First-principles data

Compound	System	Theory	Remark	Result
oxygen vacancy in amorphous In–Ga–Zn–O (In:Ga:Zn = 2:1:1)	sample #4, 171 atoms	HISS	a learned potential made the glass; not checked against measurements; corrected for the glass's own relaxation	E$_{C}$ − ε(+2/0) with each charge state at its lowest-energy site -0.10 eV
N_O in amorphous In-Ga-Zn-O (In:Ga:Zn = 2:1:2)	oxygen site, original nearest neighbors: Ga 1.80 Å, Zn 1.96 Å, In 2.10 Å	HSE06 (relaxed in HSE06)	a learned potential made the glass; not checked against measurements, and a related check on crystals missed; the RPA puts such levels lower in energy; one site in one model	(+/-) defect level below the bottom of the conduction band 0.87 eV